First-principles data

We ran r2SCAN+U, with Gd³⁺ and U = 5 eV on CsGd2AgS4 (Cmcm) (U: 5, valence: 3) and found that its r2SCAN+U bandgap with 4f electrons treated as valence is 1.45 eV.